Computed values

Ga$_{2}$Ti$_{4}$C$_{3}$ (space group P-3m1, no. 164); r2SCAN, with faces that a learned potential relaxed and DFT didn't; energy of formation of a 5 nm nanocrystal based on surface slabs optimised with an ML potential instead of DFT: -0.610 eV/atom
V$_{3}$GaFe$_{2}$O$_{12}$ (space group P-1, no. 2); r2SCAN+U; net spin moment: 0.00 μB per atom
AgInC$_{2}$O$_{6}$(0001) surface (space group R-3, no. 148); r2SCAN+rVV10; ionization energy: 5.36 eV
wurtzite-stannite Cu2ZnGeS4 (space group Pmn21); HSE06; average volume per atom: 18.9 A^3/atom